| Formula | Space group | System | Method | Remark | Result |
|---|---|---|---|---|---|
| sapphire (Al2O3) | - | Zn_{Al}–H_{i} pair, charge 0, C1 symmetry, local vibrational mode: the highest of 3, mainly a stretch of O-H | HSE06 at r²SCAN's lattice | rough, as the stretch pulls hard on its neighbours | harmonic frequency 3282 cm-1 |
| an isolated pair of neutral Ru and Sn atoms | - | lowest electronic state found | scalar-relativistic r²SCAN | - | energy separation of the two lowest-lying electronic configurations found at an internuclear distance of 0.4 Å 0.56 eV; energy separation of the two lowest-lying electronic configurations found at an internuclear distance of 0.45 Å 0.18 eV; energy separation of the two lowest-lying electronic configurations found at an internuclear distance of 0.6 Å 0.07 eV; energy separation of the two lowest-lying electronic configurations found at an internuclear distance of 0.9 Å 0.33 eV; energy separation of the two lowest-lying electronic configurations found at an internuclear distance of 1 Å 0.57 eV; energy separation of the two lowest-lying electronic configurations found at an internuclear distance of 1.1 Å 0.52 eV |
| the gas-phase reaction ZnMeBr → ZnMe + Br | - | - | a collision-limit estimate on PBE0-D3(BJ) | not checked against measurements | log10 k_∞ (s⁻¹), upper bound, 200 °C -27.1; log10 k_∞ (s⁻¹), upper bound, 300 °C -19.5; log10 k_∞ (s⁻¹), upper bound, 400 °C -14.2 |
| the gas-phase silylation WF6 + SiH4 → W(SiH3)F5 + HF | - | - | PBE0-D3(BJ)//ωB97X-D3(BJ) | not checked against measurements | ΔH of reaction at 298 K 153.3 kJ/mol |
| amorphous In-Ga oxide (In:Ga = 1:1) | - | O atom (bonded to 1 In and 2 Ga; 2.51 Å from the defect) (the lower in coupling of 2 such) at interstitial H (charge -1; as H on metal; nearest metals Ga at 1.6 Å, In at 1.9 Å, Ga at 2.7 Å, In at 2.9 Å and Ga at 3.0 Å) | r²SCAN | such values missed their lab check; a learned potential made the glass; usually not the lowest form at this charge | C_Q(¹⁷O) 4.86 MHz; electric-field-gradient (EFG) asymmetry η 0.24 |
| gaseous Mo(CO)⁻ | - | quartet, anion of: carbonylmolybdenum | ωB97M-V//ωB97X-D3(BJ) | a ground state's spin is unsure; spin-contaminated | electronic energy of the sextet state with respect to the quartet state 0.31 eV; ΔE_el(quartet → doublet) 0.34 eV |
| periodic stack of TiO2 and GeO2 (100) layers sharing one rutile lattice | - | 2 and 1 cation planes in turn, stress-free, space group Pnnm | DD-PBE0 on r²SCAN+rVV10 geometries | not checked against measurements | theoretical E_gap 3.11 eV |
| wurtzite GaN with Lu on 50% of the cation sites | - | stress-free, one quasi-random Ga24Lu24N48 cell, single domain | r²SCAN+rVV10 | - | e33^clamped-ion -0.67 C m⁻²; ionic contribution to the piezoelectric coefficient e33 3.07 C m⁻²; clamped-ion elastic constant C33 318 GPa |
| perovskite SrTiO3 with 2 Na for Sr and 1 O vacancy in 4 formula units | - | lowest arrangement found, stress-free, space group Cm, pseudocubic axes a ≤ b ≤ c | LDA | not checked against measurements | unit cell parameter a 3.709 Å; b-axis lattice constant 3.860 Å; c lattice parameter 3.967 Å; formula-unit volume 56.71 Å3; average cation–anion–cation bond angle between linked octahedra 156.0 deg; max(abs(α − 90°), abs(β − 90°), abs(γ − 90°)) 2.9 deg |
| hydroxyl-covered (-111) face of monoclinic-phase HfO2 with 2.3 singly coordinated and 2.3 bridging OH species per nm² | - | reaction OH* + aniline → NHPh* + H2O, supercell area of 1.31 nm² | r²SCAN+rVV10 | an unconfirmed saddle | d_TS(H–O) of the bond formed in the reaction 1.06 Å; d_TS(Hf–N) of the bond formed in the reaction 2.27 Å; N–H separation at the saddle point for the bond that breaks 1.66 Å; Hf–O separation at the saddle point for the bond that breaks 2.22 Å; lower limit of the transition-state imaginary frequency 54 cm-1 |
| gaseous nPrCHO⁺ | - | doublet, cation of: butanal | ωB97X-D3(BJ) | - | zero-point energy correction 3.011 eV |
| MoSi2 | I4/mmm | C11b-type, sheared along [1-11] on the (110) plane, remaining stresses relaxed to zero | r²SCAN | - | strain normal to the shear plane at 1.4% shear strain 0.0 %; strain normal to the shear plane at 3.5% shear strain 0.1 %; strain normal to the shear plane at 7% shear strain 0.4 %; strain normal to the shear plane at 10.5% shear strain 0.8 %; strain normal to the shear plane at 14% shear strain 1.4 %; strain normal to the shear plane at 17.5% shear strain 2.1 % |
| gaseous GeBr3I | - | name: tribromoiodogermane | binary-encounter-Bethe (BEB) theory on Hartree-Fock orbitals with an ωB97M-V threshold | not checked against measurements | maximum total ionisation cross section by electron impact 19.3 Å²; electron ionization (EI) cross-section peak energy 60 eV |
| aqueous half-reaction [AuCl(H2O)3]²⁺ + 2 e⁻ ⇌ [AuCl(H2O)] + 2 H2O | - | - | ωB97M-V/SMD//B3LYP-D4 with 12 explicit outer waters | the method's mean absolute error on like measurements is 0.19 V | standard reduction potential E° versus the standard hydrogen electrode 1.43 V |
| surface reaction CH2C(ads) + O(ads) → CHC(ads) + OH(ads) on Ir(211) | - | - | harmonic transition-state theory on rev-vdW-DF2 | this method missed its lab check on barriers; a lower path, on which other bonds change too, may exist | log10(k_f/s⁻¹) at 200 °C, per site at unit coverages -3.3; log10(k_f/s⁻¹) at 300 °C, per site at unit coverages -0.5; log10(k_f/s⁻¹) at 400 °C, per site at unit coverages 1.5; log10 of the site-normalized backward rate constant in s⁻¹ at unit coverages, 300 °C -3.7 |
| second intermediate in the aqueous cleavage of the Si-O bond of SiF3-OPO(OH)2 (a cluster model of phosphosilicate glass) by water | - | 3 further explicit waters, in pure water, associative path; at this point: adduct | ωB97M-V/SMD//B3LYP-D4 | - | Wiberg bond index of the Si–O bond to the leaving group 0.51; intrinsic atomic orbital partial charge on the central silicon atom 2.03 e; q_IAO(leaving O) -0.99 e |